Calculated properties

## tetragonal YC2 in I4/mmm, Na substituting for Y, 1 in 8
r²SCAN+D3(BJ) results
density of states within about 0.4 eV of the Fermi level: 0.227 states/eV per atom

## InAl<sub>3</sub>P<sub>3</sub>Sb in R3m, (11-20) facet, 4.1 Å thick
DFT-HSE06 results
electron affinity: 3.46 eV

## Mg<sub>2</sub>ScZn in P4mm
DFT-HSE06 results
calculated band gap: 0.00 eV

## Hf<sub>5</sub>Ru<sub>4</sub>In in P4/mmm
DFT-HSE06 results
density of states within about 0.2 eV of the Fermi level: 0.327 states/eV per atom

## LaYBiTe in R3m, (11-20) facet, 4.5 Å thick
DFT-PBEsol results
surface energy: 0.82 J/m2

## Sc<sub>6</sub>IrTeSe in P-62c
PET-OMAD-S (machine-learned potential) results
highest zone-centre vibration of the computed cell: 270.1 cm⁻¹
energy of mixing from Sc6IrTe2 and Sc6IrSe2 in the P-62m structure: 7.618 meV/atom

## VSnO4 in I41md, (110) surface, 9.2 Å film
DFT-r2SCAN results
mean distance to the nearest neighbour: 1.886 Å
distance between the film's outermost nuclei: 8.834 Å
shortest distance between two atoms: 1.736 Å

## Nb<sub>6</sub>WRh in I4/mmm, neutral Rh<sub>Nb</sub> defect (8-fold site), supercell of 32 atoms
DFT-HSE06 results
density of states within about 0.4 eV of the Fermi level: 0.581 states/eV per atom

## TaTi<sub>9</sub>Rh<sub>6</sub> in Cm, far configuration
TM results
density of states within about 0.4 eV of the Fermi level: 0.857 states/eV per atom

## Ba<sub>2</sub>SnBi<sub>2</sub> in P4/mbm, neutral Vac<sub>Sn</sub> defect, supercell of 30 atoms
rev-vdW-DF2 results
density of states within about 0.4 eV of the Fermi level: 0.461 states/eV per atom

## RuTlTeO<sub>6</sub> in P312, (11-20) facet, 7.9 Å thick
DFT-PBEsol results
work function: 5.83 eV

## LaIr4Se8 in R-3m, I substituting for Se (site 1 of 2), 1 in 16
DFT-PBEsol results
density of states within about 0.4 eV of the Fermi level: 0.305 states/eV per atom

## MgV2P2O10 in C2/m, neutral P interstitial, 30-atom cell, from the pure elements
vdW-DF-cx results
remark: doubtful: it includes the strain energy of another functional's geometry
defect formation energy: 1.71 eV

## Nb<sub>4</sub>W<sub>3</sub> in Cm
PET-OMAD-S (machine-learned potential) results
energy of formation: -0.02 eV/atom

## Zr<sub>3</sub>ZnIn<sub>2</sub> in P4/mmm, (110) facet, 8.7 Å thick
DFT-PBEsol results
surface energy: 1.52 J/m2

## HfZr3STe7 in P3m1, Lu substituting for Hf, 1 in 4
r²SCAN+D3(BJ)-ATM results
density of states within about 0.4 eV of the Fermi level: 0.194 states/eV per atom